Computed values

YAgCr<sub>2</sub>O<sub>8</sub> (No. 82) by DFT (r2SCAN) => net spin moment 0.00 μB/atom
CeRhSb (No. 186) by DFT (r2SCAN) => net spin moment 0.00 μB/atom
Ag2WS4 (I-42m) by rev-vdW-DF2 => net spin moment 0.00 μB/atom
InTeCl (No. 31) by HSE06+D3 => net spin moment 0.00 μB/atom
Ba2OTe (I-42d) by r2SCANh => net spin moment 0.00 μB/atom
GaGeS (No. 166) by r2SCAN+rVV10 => net spin moment 0.00 μB/atom
CaN<sub>4</sub> (No. 127) by DFT (r2SCAN) => net spin moment 0.00 μB/atom
HfSb<sub>2</sub>O<sub>6</sub> (No. 143) by DFT (r2SCAN) => net spin moment 0.00 μB/atom
cubic ReO<sub>3</sub> by DFT (r2SCAN) => net spin moment 0.00 μB/atom
TlNbOF4 (Pbcm) by r2SCAN+rVV10 => net spin moment 0.00 μB/atom
Sr<sub>3</sub>CrN<sub>3</sub> (No. 176) by DFT (r2SCAN) => net spin moment 0.00 μB/atom
K<sub>11</sub>Na<sub>10</sub>Cl<sub>21</sub> (No. 44) by r2SCAN+rVV10 => net spin moment 0.00 μB/atom
FeIr (No. 221) by DFT (r2SCAN) => net spin moment 0.00 μB/atom
NaZn<sub>2</sub>AlO<sub>4</sub> (No. 121) by DFT (r2SCAN) => net spin moment 0.00 μB/atom
Na<sub>2</sub>TiSe<sub>2</sub>S (No. 15) by r2SCAN+rVV10 => net spin moment 0.00 μB/atom
Sr<sub>2</sub>GaNbO<sub>6</sub> (No. 87) by r2SCAN+rVV10 => net spin moment 0.00 μB/atom
TaS<sub>2</sub> (No. 194) by DFT (r2SCAN) (remark: the magnetic order is undecided) => net spin moment 0.24 μB/atom
CaMgAl (No. 189) by DFT (r2SCAN) => net spin moment 0.00 μB/atom
IrBeAl (No. 129) by DFT (r2SCAN) => net spin moment 0.00 μB/atom
Ba<sub>2</sub>LaGaO<sub>5</sub> (No. 46) by DFT (r2SCAN) => net spin moment 0.00 μB/atom
MgHgAsO<sub>4</sub> (No. 2) by r2SCAN+rVV10 => net spin moment 0.00 μB/atom
TlAgCdSe<sub>2</sub> (No. 10) by r2SCAN+rVV10 => net spin moment 0.00 μB/atom
Hg3TiMoO2F8 (Pc) by DFT (r2SCAN) => net spin moment 0.00 μB/atom
LiYAl<sub>2</sub> (No. 123) by DFT (r2SCAN) => net spin moment 0.00 μB/atom
NaSr<sub>2</sub>ReO<sub>6</sub> (No. 87) by DFT (r2SCAN) => net spin moment 0.00 μB/atom
RbAcSiSe4 (P21/m) by r2SCAN+rVV10 => net spin moment 0.00 μB/atom
Cs2YInF6 (Fm-3m) by DFT (r2SCAN) => net spin moment 0.00 μB/atom
KOCN (No. 46) by r2SCAN+rVV10 => net spin moment 0.00 μB/atom
CuAsTe<sub>2</sub> (No. 156) by hybrid DFT (HSE06) => net spin moment 0.00 μB/atom
Na<sub>2</sub>TiO<sub>3</sub> (No. 70) by r2SCAN+rVV10 => net spin moment 0.00 μB/atom
BN9 (R3) by r2SCAN+D4 => net spin moment 0.00 μB/atom
Mg<sub>3</sub>In<sub>2</sub>As<sub>4</sub> (No. 111) by rev-vdW-DF2 => net spin moment 0.00 μB/atom